DFT results

1. clean tungsten (110) surface, inhibitor layer of butanoic acid (bound by nPrCOOH → C4H7O* + O* + ½ H2), surface cell area 1.48 nm²: r2SCAN+rVV10 (remark: this method missed its lab check on layers' densities and losses; the first product reacted further) saturation density of molecules, until sites are exhausted or further molecules bind over 1.9 eV more weakly than the first 4.0 molecules per nm²
2. bare TiN(100), inhibitor layer of dichlorodimethylsilane (bound by SiMe2Cl2 → SiC2H6Cl* + Cl*), 1.78 nm² cell: optB88-vdW//r2SCAN+rVV10 (remark: r2SCAN+rVV10 missed its lab check on layers' densities and losses; its electronic state is in doubt) saturation density of molecules, until sites are exhausted or further molecules bind over 0.5 eV more weakly than the first 1.7 molecules per nm²